[DFT-LDA] Ba5Bi2OSe in P4/mmm: hole eff. mass (directional harmonic avg.) = 0.152 m₀
[r2SCAN meta-GGA] PbSiP2 in I-42d: formation energy per atom = -0.07 eV per atom
[HSE06 hybrid DFT] Sc3Ni2Cd in P4/mmm (remark: without LO-TO splitting): highest optical phonon frequency at Γ = 284 cm-1
[r2SCAN meta-GGA] In3GaBSb5 in R3m: ρ = 5.620 g cm⁻³, mean nearest-neighbor separation = 2.633 Å, a-axis lattice constant = 4.405 Å, lattice parameter c = 54.53 Å, mean distance between the Sb site and its first-shell neighbors = 2.716 Å
[r2SCAN meta-GGA] Ca2NiN2 in C2/m: DOS within ~0.2 eV of E_F = 0.247 states/eV per atom, Hill shear modulus = 39.38 GPa, Hill Young's modulus E_H = 101.6 GPa, Poisson's ratio from the Hill-averaged bulk and shear moduli = 0.289, longitudinal wave velocity of the polycrystalline aggregate = 6.006 km/s, transverse elastic wave velocity in the polycrystal = 3.269 km/s
[HSE06 hybrid DFT] Hf2CoCu3Al2 in P3m1, -1.6% uniaxial strain along [11-20]: computed energy gap = 0.00 eV
[HISS] Hf2CAs in P63/mmc, +2% biaxial strain in the (0001) plane: atomic volume = 16.1 Å³ per atom
[rVV10] SnPbCd2Br4I4 in P-1, +1.5% equibiaxial strain in (100): atomic volume = 36.6 Å³ per atom